When a Zn atom (bonded to 4 O at 1.96 to 2.11 Å) in amorphous-phase InGaZnO<sub>4</sub> (pristine structure from quench run 2) is calculated with HSE06 on r²SCAN geometries (remark: such values missed their lab check; a learned potential made the glass), the nuclear quadrupole coupling constant C_Q of ⁶⁷Zn is 18.2 MHz.